Computed values

triclinic Ba₂LaRuO₆ (space group P1̄, triclinic), phosphorus dopant on a ruthenium site (P_Ru), substitution level 1/4 / BLYP (remark: not the ground state; doubtful: it includes the strain energy of another functional's geometry) / energy of substitution -1.38 eV
SiC2N4 (space group Pn-3m), Ag substituting for Si, 1 in 4 / DFT (LDA) (remark: doubtful: it includes the strain energy of another functional's geometry) / energy of substitution 7.25 eV